Calculations on Mg on C's site in 3C-SiC [F-43m] (neutral, Mg relaxed off the site, like an interstitial beside a vacancy) with r2SCAN + T-matrix and Boltzmann transport (remark: this method missed its lab check; may not be converged in the phonon mesh) yield a threshold defect concentration (lowering the lattice thermal conductivity at 300 K by 10%) of 2.2e+18 cm⁻³ and a threshold defect concentration (lowering the lattice thermal conductivity at 300 K by 50%) of 3.9e+19 cm⁻³.
Calculations on a Ga vacancy near the interface of SiO2 on the polar faces of Al0.25Ga0.75N (0.8 Å into the Al0.25Ga0.75N from interface 1, the metal face, (0001), of Al0.25Ga0.75N against SiO2, at a site bonded to 3 N + 1 O) with HSE (remark: one site in one model; the defect moves or rebonds away from this site; includes a wider rearrangement of the stack; not converged with the cell's size; this method missed its lab check) yield a transition level above valence band of Al0.25Ga0.75N (+3/+2) of 1.67 eV, a transition level below conduction band of Al0.25Ga0.75N (+3/+2) of 2.05 eV, a transition level above valence band of amorphous SiO2 (+3/+2) of 2.64 eV and a transition level below conduction band of amorphous SiO2 (+3/+2) of 4.83 eV.
Calculations on H3PO4(aq) + Ge(OH)2(OGeH3)2(aq) → P(O)(OH)2(OGe(OH)2(OGeH3))(aq) + GeH3(OH)(aq) (1 mol dm⁻³ in pure water, undissociated forms, no explicit solvent) with ωB97M-V/SMD//B3LYP-D4 (remark: checked against only a few measurements) yield a Gibbs energy of reaction at 25 °C of -0.1 kJ/mol and an electronic energy of reaction of -5.1 kJ/mol.
Calculations on the C_Si–S_O pair in low quartz (silicon dioxide) (charge +1, spin 1/2, about C1 symmetry, nucleus: O with 2 Si at 1.61 Å, 3.17 Å from the atom with the most spin) with HSE yield a principal ¹⁷O hyperfine value (smallest in size) of -5.50 MHz, a principal ¹⁷O hyperfine value (middle in size) of -5.52 MHz, a principal ¹⁷O hyperfine value (largest in size) of -12.2 MHz and a core-polarization part of the isotropic ¹⁷O hyperfine coupling of 1.53 MHz.
With transition-state theory on PBEsol, we obtain for the isolated Nb adatom on Ru(0001) at an A step (square microfacet) (remark: the same calculation in r2SCAN+rVV10 missed its lab check on barriers) a rate per path of hopping on the terrace (25 °C) of 27000 s⁻¹, a rate per path of hopping on the terrace (100 °C) of 1.1e+06 s⁻¹, a rate per path of hopping on the terrace (250 °C) of 7.5e+07 s⁻¹ and a rate per path of hopping on the terrace (400 °C) of 7.8e+08 s⁻¹.
With ωB97X-D3(BJ), we obtain for gaseous Ta(N(CH3)2)4(CH3O) a dipole moment of 1.33 D.
Calculations on the F_O–N_O pair in monoclinic zirconium oxide (charge +1, spin 1/2, on the O site with 3 Zr at a mean 2.09 Å and the O site with 3 Zr at a mean 2.09 Å, about C1 symmetry, nucleus: Zr with 6 O at 2.06 to 2.30 Å and 1 N at 2.15 Å, 2.15 Å from the atom with the most spin) with HSE (remark: this charge is never the stable one; the isotropic part lacks core polarization) yield an axial ⁹¹Zr hyperfine coupling b (A∥ = a + 2b) of -1.80 MHz.
With r2SCAN+rVV10//rev-vdW-DF2, we obtain for AlH(CH3)2* → AlH(CH3)* + CH3* on Ta-precovered, Al-terminated Al3Ta(110) (17.9 Ta/nm²) (simulation cell of 1.4 nm² in the surface plane) (remark: the same calculation in rev-vdW-DF2 missed its lab check on clean surfaces' barriers; the barrier may be too high, as the path starts above the reactants' lowest state; further bonds break past the saddle) an energy of the transition state relative to the gas-phase reactant of -3.92 eV and an energy of the transition state less that on the clean surface, both relative to the gas of -2.51 eV.
Calculations on cyclo[C(CH)CCHCHCH] adsorbed on Si-terminated ZrSi2(021) (axes c < a < b) with optB88-vdW//rev-vdW-DF2 (remark: the same calculation in rev-vdW-DF2 missed its lab check) yield a formation energy (against CH4(g) and H2(g)) of 5.84 eV.
Calculations on a bilayer of GaSe-type GaInS2 (S-Ga-In-S from the bottom) in AbbA BccB stacking (registry given bottom first, anions in caps) with HSE06-D3(BJ) on r2SCAN+rVV10 geometries (remark: not checked against measurements) yield an electrostatic potential step (vacuum above minus below) of -831.4 mV.
Calculations on O-doped BAs (F-43m, 3.12% of As sites substituted, 1.1×10²¹ cm⁻³) (periodic array of neutral dopants, at the undoped r2SCAN lattice, lowest competing form, site symmetry 3m) with r²SCAN (remark: not checked against measurements) yield an energy relative to the preferred form with site symmetry mm2 of 0.23 eV, a mean nearest-neighbor distance of O of 1.953 Å, a shortest nearest-neighbor distance of O of 1.654 Å, a longest nearest-neighbor distance of O of 2.849 Å, a displacement of O from the lattice site of 0.52 Å and a magnetic moment per dopant of 1 μB.
Calculations on the H adatom on the (110) surface of ruthenium monoaluminide (RuAl) [Pm-3m] ((5 4 -1) vicinal slab, no reconstruction, steps ∥ [1-11], terraces 10.9 Å across, 1 H/10.3 Å of step, mid-terrace adsorption with 2-fold bonding to terrace Ru) with RPBE on rescaled PBEsol geometries (remark: not checked against measurements) yield an energy relative to its best terrace site of 0.01 eV.
Calculations on Ti on Hf's site next to Zr on Hf's site in HfO2 [Pca21] (charge -1, spin 1/2, about C1 symmetry, nucleus: O with 2 Hf at 2.01 to 2.10 Å and 1 Ti at 2.11 Å, 2.11 Å from the atom with the most spin) with HSE (remark: the electron may be partly the host's own) yield an isotropic ¹⁷O hyperfine coupling a of 3.09 MHz, an axial ¹⁷O hyperfine coupling b (A∥ = a + 2b) of -1.44 MHz, a quadrupole coupling eQVzz/h of ¹⁷O of 1.80 MHz, a field-gradient asymmetry η of 0.65, a net spin on the atom (in its Voronoi cell) of 0.011 electrons and a net p spin on the atom (in its PAW sphere) of -0.002 electrons.
With ωB97X-D3(BJ), we obtain for the product complex of the vapor-phase ligand redistribution Nb(CH3O)5 + AlCl3 → Nb(CH3O)4Cl + Al(CH3O)Cl2 (2S+1 = 1) a Al-O distance (bond that the reaction forms) of 1.79 Å and a Al-O Mayer bond order (bond that the reaction forms) of 0.74.
Calculations on ruthenocene adsorbed on bare IrO2 (110) (associative (non-dissociative) adsorption at 0.83 nm⁻²) with vdW-DF2 (remark: the same calculation in r2SCAN+rVV10 missed its lab check; partly dissociated, with a bond stretched by over 18%; distant slab atoms move, so it may depend on the cell's size; the thin slab distorts) yield an adsorption energy (negative if bound) of -1.98 eV.
Calculations on an O atom (bonded to 2 In and 1 Ga; 2.74 Å from the defect) at an O vacancy holding one H (charge -1; as H on metal; the missing O was bonded to 2 In and 2 Ga; nearest metals Ga at 1.7 Å, Ga at 1.9 Å, In at 2.9 Å, In at 3.4 Å and In at 3.4 Å) in amorphous 3:2:1 indium-gallium-zinc oxide with r²SCAN (remark: such values missed their lab check; a learned potential made the glass; it may ionize in a larger cell; metals trap two of the electrons, and in HSE06 such forms are almost never as stable as charge +1; includes a lasting rearrangement of the glass) yield a quadrupole coupling C_Q of ¹⁷O of 5.62 MHz and a field-gradient asymmetry η of 0.66.
With r²SCAN, we obtain for an O atom (bonded to 4 In; 3.73 Å from the defect) at interstitial H (charge -1; as a hydroxyl; nearest metals In at 2.4 Å, In at 2.5 Å, In at 2.5 Å, In at 2.6 Å and Ga at 3.0 Å) in amorphous indium-gallium oxide (2:1 In:Ga) (remark: such values missed their lab check; a learned potential made the glass; metals trap two of the electrons, and in HSE06 such forms are almost never as stable as charge +1; includes a lasting rearrangement of the glass; the sign means little, as η is near 1) a quadrupole coupling C_Q of ¹⁷O of -1.32 MHz and a field-gradient asymmetry η of 0.95.
Calculations on the Al_Ge–O_i pair in α-germanium (at the measured lattice, charge -1, Cs symmetry, local vibrational mode: the 2nd highest of 4) with HSE yield a harmonic wavenumber (64-site cell, one k-point) of 531 cm-1.
With PBEsol ΔSCF on r2SCAN geometries, we obtain for the V_Te–V_Te pair in zinc-blende cadmium(II) telluride [F-43m] (charge +2, atom: Cd with 3 Te at 2.74 to 2.78 Å, 3.6 Å from the defect) (remark: such values missed their lab check, which had only other elements) a core-level Cd 3d binding-energy shift (relative to the perfect crystal) of 0.92 eV.
With HSE06 on r2SCAN geometries, we obtain for an O atom (bonded to 3 In and 1 Zn; 3.66 Å from the defect) at an O vacancy (charge +2; the missing O was bonded to 2 In and 2 Zn; nearest metals Zn at 2.3 Å, In at 2.4 Å, In at 2.4 Å, Zn at 2.7 Å and In at 3.8 Å) in amorphous In-Zn oxide (In:Zn = 5:1) (remark: such values missed their lab check; a learned potential made the glass) a quadrupole coupling C_Q of ¹⁷O of 1.47 MHz.
Calculations on the bond-breaking step that turns adsorbed SiF3 into adsorbed SiF2 plus fluorine adatom on Co/Si-terminated CoSi2(110) with optB88-vdW//rev-vdW-DF2 (remark: the same calculation in rev-vdW-DF2 missed its lab check) yield an activation barrier from the adsorbed reactant of 0.52 eV.
Calculations on the isolated Nb adatom on Re(0001) at an A step (square microfacet) with GGA-PBEsol (remark: the same calculation in r2SCAN+rVV10 missed its lab check on barriers) yield a hopping barrier on the upper terrace of 0.329 eV, a hopping barrier along the step's foot of 0.519 eV, a barrier for descending the step by a hop, from its upper edge of 0.911 eV, a Ehrlich-Schwoebel barrier by a hop (descent saddle less terrace saddle) of 0.847 eV, a barrier for descending the step by exchange, from its upper edge of 0.601 eV and a Ehrlich-Schwoebel barrier by exchange (descent saddle less terrace saddle) of 0.536 eV.
With HSE06 ΔSCF on r2SCAN geometries, we obtain for a metal with a share of the trapped electrons at interstitial H (charge -1; with two electrons trapped on metals) in amorphous In-Ga oxide (In:Ga = 1:1) (remark: not checked against measurements; a learned potential made the glass; some sites may ionize in a larger cell; some sites aren't minima in HSE06; most sites include a lasting rearrangement of the glass; most sites are probably less stable than at charge +1) a scatter (1σ) of the core-level In 3d binding-energy shift (over 47 sites where that is In) of 0.28 eV.
With PBEsol on r2SCAN geometries, we obtain for a Re_i center in tungsten mononitride (WN) [Pm-3m] (remark: not checked against measurements; it pushes an atom of W off its site) a solution energy (against bulk Re) of 1.17 eV.
Calculations on interstitial O defect near the a-Al2O3/β-Ga2O3 interface with (-201) orientation (interface 1, depth 3.1 Å into a-Al2O3, CN(Al) = 2 and CN(O) = 1 for charge +2, CN(Al) = 3 for charge -2) with HISS (remark: one site in one model; its depth differs with its charge; the same calculation in HSE06 missed its lab check) yield an effective correlation energy U (charge +1) of 1.20 eV, an effective correlation energy U (charge 0) of 1.29 eV and an effective correlation energy U (charge -1) of -0.99 eV.
With r²SCAN, we obtain for the Au_Si–Mn_i pair in diamond cubic elemental silicon (charge-state-specific ground-state geometry) a transition level above valence band (+1/0) of 0.32 eV, a pressure coefficient of the transition level's height above the valence band (+1/0) of 2 meV/GPa and a pressure coefficient of the transition level's depth below the conduction band (+1/0) of -19 meV/GPa.
Calculations on the La_Zr–H_i pair in hafnium zirconate (HfZrO4) [Pc] (polar orthorhombic phase, Hf and Zr in alternate (001) planes, charge -1, spin 1/2, about C1 symmetry, nucleus: Zr with 7 O at 2.08 to 2.21 Å, 3.29 Å from the atom with the most spin) with r2SCAN on HSE06 geometries (remark: hardly checked against measurements for such a metal; this charge is never the stable one; the orbital term is left out, and may be large; the isotropic part lacks core polarization; in a test radical the isotropic part was over 25% off the all-electron value) yield an axial ⁹¹Zr hyperfine coupling b (A∥ = a + 2b) of -4.20 MHz.
Calculations on the transition state in the aqueous cleavage of the W-O bond of WO2(OH)-OWO2OH (a cluster model of WO3) by OH⁻ (6 further explicit waters, etchant at 1 mol/L, hydrolysis; at this point: W-O breaks) with B3LYP-D4/C-PCM yield a magnitude of the imaginary frequency of 32 cm-1.
With GGA-PBEsol, we obtain for the F adatom on the (111) surface of aluminium (Al) [Fm-3m] (F adsorption midway between close-packed steps (type B, triangular microfacet), 1-fold coordinated by terrace Al, F–F spacing 8.5 Å in the step direction, unreconstructed vicinal (332) with 13.1 Å terraces) (remark: converged only to about 0.04 eV) a change in the work function from the clean surface's of 0.40 eV.
Calculations on the reaction AlH3(N(CH3)3)* → AlH2(N(CH3)3)* + H* on Al/Sc-terminated Al3Sc(111) precovered with 5.2 I per nm² (simulation cell of 1.16 nm² in the surface plane) with r2SCAN+rVV10//rev-vdW-DF2 (remark: the same calculation in rev-vdW-DF2 missed its lab check on clean surfaces' barriers) yield an energy of the transition state relative to the gas-phase reactant of -1.11 eV.
With r²SCAN, we obtain for vacancy-mediated Bi diffusion in titanium (Ti) [P63/mmc] (replacing titanium, with a titanium-site vacancy as its partner) (remark: not checked against measurements) a migration barrier (within the (001) plane) of 0.66 eV, a upper bound on the migration barrier (in all three dimensions) of 0.78 eV, a top of the highest hop in which the guest moves (above the lowest guest-vacancy pair) of 0.44 eV and a solute-vacancy binding energy (positive if they attract) of 0.43 eV.
Calculations on C on Te's site in ZnTe [F-43m] (charge -2, no free-carrier scattering, 1e20 defects/cm³) with r2SCAN + T-matrix and Boltzmann transport (remark: this method missed its lab check on dopants that give free carriers; the defect's scattering is probably a little low) yield a lattice thermal conductivity at 300 K (with only the defect's force-constant change) of 12.5 W/(m K).